Calculated properties

Formula, Symmetry, Case, Theory, Remark, Result, experimental value
InGaSSe, R3m, "2D form, 1 layer", PBE+D3(BJ), -, energy of cleavage 0.3 J m-2, -
half-Heusler MgCuSn, -, "(110) facet, 6.5 Å film", DFT-LDA, doubtful: it includes the strain energy of another functional's geometry, surface energy σ 1.1 J m-2, -
Hf3ZrO8, P-42m, -, HSE06 hybrid DFT, -, calculated widest band gap in the vicinity of the Fermi level 6.061 eV; calculated energy of the lowest unoccupied state relative to the highest occupied state 6.061 eV, -
InAlPAs, Pmm2, -, r2SCAN meta-GGA, -, cell parameter a 4.070 Å; cell length b 4.097 Å; lattice parameter c 5.793 Å, -
TiVCo6N2, Fm-3m, -, DFT-LDA, doubtful: it includes the strain energy of another functional's geometry, heat of formation -0.3 eV atom⁻¹, -
BaSr2Nb3O9, P-3m1, -, DFT (PBEsol), -, V/N 13 Å3/atom, -
As2O3, P21/c, "2D form, 1 layer", HSE06@PBE, -, conduction band minimum below the vacuum level 1.9 eV, -
GaAl2As3, Immm, "(001) facet, 5.6 Å film", DFT (PBEsol), -, mean distance to the closest neighbouring atom 2.595 Å; slab thickness d between the centres of the outermost atoms 3.847 Å; closest atom–atom distance 2.553 Å, -
B2 KI, -, "(110) facet, 15.4 Å film", PBE0@PBE, -, calculated minimum direct band gap 4.682 eV, "bulk KI (rocksalt, Fm-3m): band gap 6.3 eV (80 K, direct, Γ15(3/2)-Γ1 interband threshold, optical absorption)"
Th2S3-type Ti2O3, Pnma, "(100) surface, 3.9 Å film", DFT (PBE), -, surface energy σ 0.9 J m-2, -
4H-Ge, P63/mmc, "(0001) surface, 13.2 Å film, hydrogen-capped", r2SCAN meta-GGA, doubtful: it includes the strain energy of another functional's geometry, γ (relative to bulk and molecular H2) 0.280 J m-2, -
TaTiSe4, P-6m2, -, PBE+D3(BJ), -, mean density of states in a window of roughly ±0.4 eV centred on EF 0.607 states/eV per atom, -